Calculated properties

[r2SCAN+rVV10] Cl18GdKNb6 (R3, no. 146): gadolinium site moment = 6.94 Bohr magnetons
[r2SCAN meta-GGA] palladium: real dielectric function ε_1(633 nm) = -17, Im(ε) at 633 nm = 19
[r2SCAN meta-GGA] Mg5SnO4(BO3)2 (C2/m): 2p orbital population per O atom (occupied states) = 5.2, barycentre of the filled part of the O 2p band referenced to the valence band edge E_v = -2.14 eV
[r2SCAN meta-GGA] AsP2RbZn4 (P4/mmm, no. 123): energy offset between the first and second valence bands = 0.00 eV
[r2SCAN+rVV10] CuI4Li2 (P-42m, no. 111): VB1–VB2 splitting in the spin channel of the VBM = 0.00 eV
[r2SCAN shifted to the HSE06 gap] Cu2MnS3SeSn (Cm, no. 8): theoretical absorption onset relative to the band gap = 0.04 eV, direct optical absorption onset E_onset at 10 μm⁻¹ = 2.17 eV, optical absorption coefficient for vertical transitions at a wavelength of 589 nm = 8.6 per μm, ideal solar cell efficiency for a 0.5 μm thick absorber with direct absorption only = 32.0 %
[r2SCAN meta-GGA] Co2FeNNi (P4/mmm, no. 123): 3d orbital population per Fe atom (occupied states) = 6.5, occupied Fe 3d band center relative to the Fermi level = -3.43 eV, 3d orbital population per Co atom (occupied states) = 7.7, occupied Co 3d band center relative to the Fermi level = -2.58 eV, 3d orbital population per Ni atom (occupied states) = 8.8, occupied Ni 3d band center relative to the Fermi level = -1.98 eV
[r2SCAN+rVV10] C12H10F13IN2S (P-1, no. 2): 3p orbital population per S atom (occupied states) = 3.9, barycentre of the filled part of the S 3p band referenced to the valence band edge E_v = -3.40 eV, 5p orbital population per I atom (occupied states) = 5.7, barycentre of the filled part of the I 5p band referenced to the valence band edge E_v = -0.22 eV, 2p orbital population per F atom (occupied states) = 5.1, barycentre of the filled part of the F 2p band referenced to the valence band edge E_v = -6.96 eV